Compound; Space group; Case; Theory; Remark; Result
TiNb2C; P63/mmc; (10-10) surface, 8.0 Å film; HISS; -; D(E) averaged from about 0.2 eV below to about 0.2 eV above EF 0.523 states/eV per atom
rhombohedral Cu3Ni3Ti2(10-10); R32; 5.9 Å thick film; LDA; -; D(E) averaged from about 0.2 eV below to about 0.2 eV above EF 0.821 states/eV per atom
germanium monotelluride; -; Br_Te center (2-fold site) in a sheet, 1 out of 16; rev-vdW-DF2; doubtful: it includes the strain energy of another functional's geometry; substitution energy -0.45 eV
trigonal WNbTe4; P-3m1; V_W^{×} center, 48-atom simulation cell, with respect to the elemental phases; HSE06; doubtful: it includes the strain energy of another functional's geometry; E_f 2.96 eV